PBEsol gives GaYN2 in R-3m a hole effective mass (harmonic mean over directions) of 0.650 m₀.
SevenNet-0+D3(BJ) (machine-learned potential) predicts that AlScO3 in C2/m (remark: without LO-TO splitting) has an ω_max(Γ) of 758 cm-1.
PBE predicts that Mo2Hf3N5 in Immm (keeping the Hf3Ti2N5 lattice) has a density of states within about 0.2 eV of the Fermi energy of 0.434 states/eV per atom.
PBE+D3 predicts that CaBa2As2 in Cmc21 (+2.4% equibiaxial strain in (001)) has an electron effective mass of 0.36 m₀.